DFT results

Crystal	Symmetry	Method	Result
DyWC$_2$	Pnma	r²SCAN	ε$_2$ at 0.5 eV excluding the intraband (Drude) term 53; ε$_2$ at 0.75 eV excluding the intraband (Drude) term 38; ε$_2$ at 1 eV excluding the intraband (Drude) term 22; ε$_2$ at 1.25 eV excluding the intraband (Drude) term 13; ε$_2$ at 1.5 eV excluding the intraband (Drude) term 12; ε$_2$ at 2 eV excluding the intraband (Drude) term 18
Y2RhGa8	P4/mmm	r²SCAN	mean atomic volume 18 Å³/atom